Computed values

| Formula | Symmetry | Case | Functional | Remark | Result | expt. |
|---|---|---|---|---|---|---|
| Al2Ga4P3As3 | Cm, #8 | - | GGA-PBE | - | conduction-band effective mass 0.17 m₀ | - |
| tantalum(V) oxide | Cmmm, #65 | - | r²SCAN | doubtful: it includes the strain energy of another functional's geometry | E_form -3.10 eV atom⁻¹ | Ta2O5 (phase not stated): formation enthalpy = -2100 kJ/mol (298 K) |
| (10-10) copper monoselenide surface | P6_3/mmc, #194 | 10.1 Å film | GGA-PBEsol | - | mean density of states in a window of roughly ±0.2 eV centred on E_F 0.771 states/eV per atom | - |
| (11-20) Sc2CSe surface | R-3m, #166 | 7.0 Å film | revPBE | - | E_vac − E_CBM 2.90 eV | - |
| TaVWSi6 | I4mm, #107 | - | GGA-PBEsol | - | mean density of states in a window of roughly ±0.2 eV centred on E_F 0.268 states/eV per atom | - |
| NaTl-type LiCd | Fd-3m, #227 | - | PET-MAD-S 1.6 (machine-learned potential) | - | atomic volume 18.5 Å3/atom | - |
| (10-10) HfMnGe surface | P-62m, #189 | 17.0 Å film | GGA-PBEsol | - | mean density of states in a window of roughly ±0.2 eV centred on E_F 0.889 states/eV per atom; near-E_F spin polarization -33.89 %; largest local magnetic moment (spin contribution) 2.753 μ_B | - |
| In2Ga3AlAsP5 | P1 | - | GFN1-xTB (tight binding) | - | transverse sound velocity v_t of the polycrystalline aggregate 2.820 km/s; Debye temperature Θ_D from the average sound velocity 328.4 K | - |
| MgCdZnO3 | P3m1, #156 | neutral oxygen vacancy (next to 3 Mg and 1 Zn), 36-atom cell | r²SCAN | - | computed ε(lowest unoccupied) − ε(highest occupied) 0.145 eV | - |
| zinc-blende MgSe | F-43m | (110) surface, 4.2 Å film | GGA-PBEsol | - | E_vac − E_CBM 3.37 eV | - |
| MnFePtNi | R3m, #160 | - | r²SCAN | not the ground state | mean density of states in a window of roughly ±0.2 eV centred on E_F 0.559 states/eV per atom; average Fermi velocity 4.614 10⁵ m/s; near-E_F spin polarization -42.07 %; largest local magnetic moment (spin contribution) 3.557 μ_B | - |
| NbWGe2Si2 | Cm, #8 | - | PET-OMAD-S (machine-learned potential) | - | atomic volume 14.6 Å3/atom | - |